Computed values

At the LDA level, a sheet of MgBrI (P3m1) (1 layer) shows a cleaving energy of 0.12 J m-2.
As measured, SiC (phase not stated) has an ionisation energy of 6.5 eV (approximate value). According to r2SCAN+rVV10, a 2D slab of hexagonal SiC (P-6m2) (2-layer) (remark: doubtful) has an IP of 4.98 eV.
According to GGA-PBE, monoclinic Ga3AlBe2O8 (Pm) has a polycrystalline shear modulus in the Voigt-Reuss-Hill approximation of 53.49 GPa, a VRH-averaged elastic modulus E of 143.0 GPa, a max. Γ phonon freq. (computed cell) of 834.5 1/cm, an energy relative to the composition-weighted average of BeGa2O4 and BeAl2O4 in their P21/m forms of 5.734 meV/atom, a Poisson's ratio (Hill) of 0.337 and a longitudinal acoustic velocity (polycrystalline average) of 7.384 km s⁻¹.
According to GGA-PBE, the (001) surface of AgP2 (P21/c) (7.1 Å film) has an electron affinity (EA) of 5.06 eV.
According to r²SCAN, GaAlP2 (Cm) has a cell volume per atom of 20.4 Å³ per atom.
At the GGA-PBEsol level, vacancy-ordered double perovskite Rb2SnBr6 (Fm-3m) (remark: doubtful) shows a mean electronic dielectric constant ε∞ of 3.646 and a zero-frequency electronic refractive index (directional average) of 1.909.
According to PET-OMAD-S (machine-learned potential), orthorhombic TiHfN (Cmmm) has a cell volume per atom of 13.5 Å³ per atom.
At the LDA level, the (001) face of B1 CdO (thickness t = 14.1 Å) (remark: doubtful) shows an E_vac − EF of 5.30 eV.
At the GGA-PBEsol level, Cu2InAlO4 (C2/m) shows a Debye temperature (elastic) of 446.1 K.
According to r²SCAN, the (100) face of Ruddlesden–Popper TiLaLiO4 (thickness t = 9.4 Å) has an electron affinity (EA) of 2.44 eV.
According to MACE-MPA-0 (machine-learned potential), tetragonal SiGe3O8 (P-4m2) (remark: doubtful: the cell and its end members may not have kept one structure) has an energy relative to the composition-weighted average of SiO2 and GeO2 in their Fd-3m forms of 3.893 meV/atom.
According to GGA-PBE, a neutral boron-on-carbon antisite defect (B_{C}) in monoclinic LaB2C2 (C2/m) (supercell of 30 atoms) has a D(E) averaged from about 0.4 eV below to about 0.4 eV above EF of 0.174 states/eV per atom.